Compound, Symmetry, Method, Theoretical direct–fundamental bandgap difference (TASK) [eV]
MgCN2, R-3m, TASK, 1.13
beta-NaFeO2-type lithium indium disulfide, -, TASK, 0.00
Ag5Re3O12, P321, TASK, 0.49
Ag4WO4, F-43m, TASK, 0.14
CsNaBe2F6, P21, TASK, 0.09
silver(I) triflate, R-3, TASK, 0.56